DFT results

We ran HISS on Hf$_{3}$MoSSe$_{5}$Te$_{2}$ (Pm) and found that its calculated band gap is 0.00 eV.